Task: estimate the r²SCANh result for monoclinic Cs2 Ge3 Hf3 O16 Rb1 Sb1 (Cm).
Answer: static dielectric constant ε0 8

Task: estimate the r²SCAN+U result for Mg2VO3 (P-3m1) (temperature: 300) (remark: without scattering by spins).
Answer: maximum directional κL at room temperature from the r2SCAN+U phonon Boltzmann transport equation 31.95 W m-1 K-1, average lattice thermal conductivity of the isotopically pure crystal at room temperature (BTE, r2SCAN+U) 31.81 W m-1 K-1, r2SCAN+U phonon thermal conductivity in the a direction at room temperature from Boltzmann transport theory 31.95 W m-1 K-1, b-axis κL at room temperature from the phonon BTE with r2SCAN+U 31.95 W m-1 K-1 and κL along c at room temperature (r2SCAN+U, phonon BTE) 24.67 W m-1 K-1

Q: What does Meep, on r²SCAN give for rhombohedral Ba8 Cu1 Pt3 (R-3m)?
A: The wire grid polarizer contrast ratio at 193 nm is -0.9 dB and the WGP transmittance at 193 nm is 13 %.

Task: estimate the HSE06 result for Hf2GeO6 (P42/mnm).
Answer: calculated band gap 4.3 eV

Q: What does r²SCAN+U give for monoclinic Mo3 O8 Ta1 Zn1 (P21)?
A: The density is 6.95 g/cm^3 and the signed distance to the hull of all other phases (positive above) is 47 meV/atom.

Q: What does r2SCAN give for Au4Cd3Zn (P4/mmm)?
A: The modulus of elasticity in shear is 19 GPa and the elastic modulus is 55 GPa.

Task: estimate the r²SCAN, at 300 K with vibrations result for double perovskite Ca2MgIrO6.
Answer: vibrationally corrected r²SCAN volume at room temperature 11.62 Å^3/atom

Q: What does r2SCAN give for tetragonal Ca1 Co2 Zn2 (I4/mmm)?
A: The net magnetic moment μ is 0.0 μB per atom.

Task: estimate the strained cells' levels (r²SCAN, without spin-orbit coupling) result for kawazulite (Bi2Te2Se) (temperature: 600, bands: hse06, carriers: holes, doping: 19).
Answer: hole deformation potential Ξh 4.7 eV

Task: estimate the PBEsol result for BaScGe2 (Cmcm).
Answer: modulus of elasticity in shear 20 GPa and elastic modulus 52 GPa

Task: estimate the r²SCAN+rVV10 result for the (100) facet of tetragonal Mn1 O8 Tb2 V1 (I-4m2).
Answer: surface energy 0.8 J/m²

Q: What does HSE06 give for trigonal Cd2 Mg8 S9 Se1 (P3m1)?
A: The calculated band gap is 2.5 eV.

Task: estimate the r2SCAN result for orthorhombic Ca1 S3 Ta1 (Pnma).
Answer: density 5.30 g/cm^3, signed distance to the hull of all other phases (positive above) 127 meV/atom, cohesive energy Ec 5.36 eV per atom and DOS at the Fermi level 0.21 per eV per atom

Q: What does Boltzmann equation in r²SCAN+rVV10 give for In2Se3 (Cc) (temperature: 300)?
A: The r2SCAN BTE mode-averaged phonon linewidth normalized by frequency at room temperature is 8.78 %.

Task: estimate the AMSET without the carriers' screening of phonons (r²SCAN's bands fitted to HSE06's, with spin-orbit coupling) result for tetragonal Sb2 Se1 Sr4 (I-42d) (temperature: 300, bands: hse06, carriers: electrons, doping: 19).
Answer: n-type carrier mobility at room temperature computed with AMSET 45 cm²/(V s), μe (AMSET, 300 K, second-best axis) 18 cm²/(V s), Fröhlich scattering fraction for electrons in the impurity-free crystal at room temperature 98 %, Fröhlich scattering rate for electrons in the pristine material at room temperature 112.2 per ps, AMSET-calculated mobility at room temperature for an electron concentration of 10¹⁹ cm⁻³ 33 cm²/(V s) and electrical conductivity σ calculated with AMSET for 10¹⁹ cm⁻³ electron doping at room temperature 53 S/cm

Q: What does HSE06 give for CsDyS2 (R-3m) (remark: 4f levels left out)?
A: The calculated direct gap Eg^dir is 3.62 eV and the calculated E_gap with SO coupling is 2.93 eV.

Task: estimate the HSE06 result for Sn19Ge4 (I-43m).
Answer: calculated direct gap Eg^dir 0.75 eV

Task: estimate the r2SCAN result for rhombohedral Ca3 Ge1 N3 (R-3).
Answer: density 3.45 g/cm^3, signed distance to the hull of all other phases (positive above) -3 meV/atom and cohesive energy Ec 4.49 eV per atom

Q: What does r2SCAN give for cubic La1 Zn13 (Fm-3c) (spin-orbit: if heavy)?
A: The r2SCAN resistivity of a square wire of width 8 nm at room temperature, including any spin-orbit correction is 46.2 μΩ·cm.

Q: What does r2SCAN give for B20 CoGe (P213)?
A: The formation enthalpy is 0.0 eV per atom.

Q: What does r²SCAN+U give for orthorhombic Cu1 K3 O2 (Pnnm)?
A: The density is 2.90 g/cm^3 and the signed distance to the hull of all other phases (positive above) is 28 meV/atom.

Q: What does r²SCAN+rVV10 give for orthorhombic S4 Sc2 Sr1 (Pnma)?
A: The calculated band gap is 1.7 eV.

Q: What does PBE0 give for monoclinic O6 Rb1 Sc1 Ti2 (P21/m)?
A: The net magnetic moment μ is 0.0 μB per atom.

Q: What does r2SCAN give for tetragonal Fe2 Zn1 (I4/mmm)?
A: The formation enthalpy is 0.0 eV per atom.